DFT results

We ran r²SCAN on the recoil ejection of Cl from the surface of Cl-modified (100) Si (2×1 reconstruction, starting termination of 1 OH + 1 H per dimer, OH on one side of the row only, 0.8 Cl-for-OH substitutions per nm²) (1.18 nm² slab at 0 K, Cl launched along the outward normal from 0.14 Å below the top atom, 1 bond to substrate Si) (remark: Bader's method divides the host's own bonds unreliably) and found that its mean Bader charge on the bonded Si neighbors before the kick is 0.63 e.